Calculated properties

r2SCAN on r2SCAN+rVV10 geometries predicts that a surface Al atom (bonded to 3 O, and to N of the adsorbate; 0.3 Å above the adsorbate-free surface's top heavy atom) beside intact adsorbed HNEt2 on clean α-Al2O3(0001) surface (θ = 0.73 nm⁻²) has a Bader atomic charge q(Al) in the electronic ground state of 2.46 e and a Q_Bader of Al (final state, incl. core-hole charge) of 2.94 e.
r2SCAN on r2SCAN+rVV10 geometries gives a surface Al atom (bonded to 3 N; 1.9 Å below the adsorbate-free surface's top heavy atom) beside intact adsorbed InMe3 on AlN(0001), with three F for every four top Al atoms (coverage 1.00 per nm²) (remark: the slab has an unscreened polarization field; partly dissociated, with a bond stretched by over 18%; at best metastable, as a reacted form is lower; a bond of the surface opens) a Bader atomic charge q(Al) in the electronic ground state of 2.39 e and a Q_Bader of Al (final state, incl. core-hole charge) of 2.57 e.